Q: What does PBE0-D3(BJ)//ωB97X-D3(BJ) give for the gas-phase dissociative electron attachment e⁻ + NsBu2 → CH3CH2CH(CH3)NC(CH3)CH2CH3 + H⁻ (parent molecule: di-sec-butylaminyl radical) (remark: not checked against measurements)?
A: The 0 K thermochemical limit for the reaction is 0.69 eV.

Q: What does B2GP-PLYP-D3(BJ)//ωB97X-D3(BJ) give for the CF₃CHO⁻ + H dissociation channel of electron attachment to an isolated OCH₂CF₃ molecule (parent molecule: 2,2,2-trifluoroethoxyl radical) (remark: not checked against measurements)?
A: The 0 K thermochemical limit for the reaction is 0.50 eV.

Q: What does ωB97M-V//ωB97X-D3(BJ) give for the gas-phase dissociative ionization e⁻ + Zn(OEt)2 → Zn(OEt) + OEt⁺ (rearranged) + 2 e⁻ (remark: not checked against measurements)?
A: The 0 K thermochemical limit for the reaction is 9.79 eV.

Task: estimate the PBE0-D3(BJ)//ωB97X-D3(BJ) result for the gas-phase dissociative ionization e⁻ + SnCl(NMe2)2 → Sn(NMe2)2⁺ + Cl + 2 e⁻ (remark: not checked against measurements).
Answer: 0 K thermochemical limit for the reaction 9.36 eV

Task: estimate the B2GP-PLYP-D3(BJ)//ωB97X-D3(BJ) result for the gas-phase ion-pair formation e⁻ + GeCl2(NMe3) → GeCl2⁻ + NMe3⁺ + e⁻ (remark: not checked against measurements).
Answer: 0 K thermochemical limit for the reaction 7.52 eV

Q: What does r2SCAN-D4//ωB97X-D3(BJ) give for the gas-phase dissociative electron attachment e⁻ + Ti(C5Me5)(OMe) → Ti(OMe)⁻ + C5Me5 (remark: not checked against measurements)?
A: The 0 K thermochemical limit for the reaction is 3.62 eV.

Q: What does CCSD(T)//ωB97X-D3(BJ) give for the gas-phase dissociative electron attachment e⁻ + InMe(NMe3) → InMe⁻ + NMe3 (remark: not checked against measurements)?
A: The 0 K thermochemical limit for the reaction is 0.35 eV.

Q: What does PBE0-D3(BJ)//ωB97X-D3(BJ) give for the gas-phase dissociative ionization e⁻ + APTES → CH3CH2OSi(CH2CH2CH2)(OCH2CH3)2 + NH2⁺ + 2 e⁻ (parent molecule: (3-aminopropyl)triethoxysilane) (remark: not checked against measurements)?
A: The 0 K thermochemical limit for the reaction is 14.63 eV.

Q: What does r2SCAN-D4//ωB97X-D3(BJ) give for dissociative ionization of gaseous ZnH by electron impact to give Zn + H⁺ + 2 e⁻ (remark: not checked against measurements)?
A: The 0 K thermochemical limit for the reaction is 14.70 eV.

Task: estimate the r2SCAN-D4//ωB97X-D3(BJ) result for the gas-phase dissociative ionization e⁻ + SiH2(NMe2) → SiH2 + NMe2⁺ + 2 e⁻ (remark: not checked against measurements; a ground state's spin is unsure; the ion is taken intact, though it has a lower isomer).
Answer: 0 K thermochemical limit for the reaction 11.71 eV

Task: estimate the ωB97M-V//ωB97X-D3(BJ) result for the gas-phase dissociative ionization e⁻ + CHBr → CH + Br⁺ + 2 e⁻ (remark: a ground state's spin is unsure).
Answer: 0 K thermochemical limit for the reaction 15.02 eV

Task: estimate the ωB97M-V//ωB97X-D3(BJ) result for the electron-induced loss of a singly charged oxygen cation from gas-phase MoO₂H leaving neutral Mo(O)H and 2 free electrons (remark: not checked against measurements).
Answer: 0 K thermochemical limit for the reaction 20.07 eV

Q: What does B2GP-PLYP-D3(BJ)//ωB97X-D3(BJ) give for the gas-phase dissociative ionization e⁻ + guan → (CH3)2NCNCH(CH3)2⁺ + NiPr + 2 e⁻ (parent molecule: the neutral radical of the N,N'-diisopropyl-2-dimethylamidoguanidinato ligand) (remark: not checked against measurements)?
A: The 0 K thermochemical limit for the reaction is 8.42 eV.

Task: estimate the ωB97M-V//ωB97X-D3(BJ) result for the gas-phase dissociative electron attachment e⁻ + GaH2(NMe2) → GaH(NMe2)⁻ + H (remark: not checked against measurements).
Answer: 0 K thermochemical limit for the reaction 2.13 eV

Q: What does PBE0-D3(BJ)//ωB97X-D3(BJ) give for the reaction RuF₂(OH)(g) + e⁻ → RuF₂⁻(g) + OH(g) (remark: not checked against measurements)?
A: The 0 K thermochemical limit for the reaction is 0.60 eV.

Task: estimate the ωB97M-V//ωB97X-D3(BJ) result for the polar dissociation of an isolated SiCl₂(OH) molecule to SiCl₂⁺ and OH⁻ by electron impact (remark: not checked against measurements).
Answer: 0 K thermochemical limit for the reaction 11.31 eV

Task: estimate the CCSD(T)//ωB97X-D3(BJ) result for the gas-phase dissociative ionization e⁻ + AuMe → Au⁺ + CH3 + 2 e⁻ (remark: not checked against measurements).
Answer: 0 K thermochemical limit for the reaction 11.83 eV

Task: estimate the CCSD(T)//ωB97X-D3(BJ) result for the RuF(CO)⁺ + F + 2e⁻ channel in electron ionization of gaseous RuF₂(CO) (remark: not checked against measurements; a ground state's spin is unsure).
Answer: 0 K thermochemical limit for the reaction 13.05 eV

Q: What does ωB97M-V//ωB97X-D3(BJ) give for the gas-phase dissociative ionization e⁻ + tBu-dad → (CH3)3CNCHCHN⁺ (as loosely held pieces) + tBu + 2 e⁻ (parent molecule: 1,4-di-tert-butyl-1,4-diazabutadiene)?
A: The 0 K thermochemical limit for the reaction is 9.07 eV.

Task: estimate the B2GP-PLYP-D3(BJ)//ωB97X-D3(BJ) result for the gas-phase dissociative ionization e⁻ + Si(nBu)Cl2 → SiCl2 + nBu⁺ (rearranged) + 2 e⁻ (remark: not checked against measurements).
Answer: 0 K thermochemical limit for the reaction 9.00 eV

Task: estimate the ωB97M-V//ωB97X-D3(BJ) result for the gas-phase dissociative ionization e⁻ + WOF4(NHMe2) → WOF3(NHMe2)⁺ + F + 2 e⁻ (remark: not checked against measurements).
Answer: 0 K thermochemical limit for the reaction 12.16 eV

Q: What does r2SCAN-D4//ωB97X-D3(BJ) give for the gas-phase dissociative ionization e⁻ + GaMe2(PH3) → GaMe(PH3) + CH3⁺ + 2 e⁻ (remark: not checked against measurements)?
A: The 0 K thermochemical limit for the reaction is 11.83 eV.

Q: What does r2SCAN-D4//ωB97X-D3(BJ) give for the gas-phase ion-pair formation e⁻ + C5Me5 → C9H12⁺ (SMILES CC1=C(C)C(C)=C(C)[C]1) + CH3⁻ + e⁻ (parent molecule: pentamethylcyclopentadienyl radical) (remark: not checked against measurements; a ground state's spin is unsure)?
A: The 0 K thermochemical limit for the reaction is 11.26 eV.

Q: What does r2SCAN-D4//ωB97X-D3(BJ) give for the gas-phase dissociative electron attachment e⁻ + NbO2Cl → NbO2 + Cl⁻ (remark: not checked against measurements)?
A: The 0 K thermochemical limit for the reaction is 1.15 eV.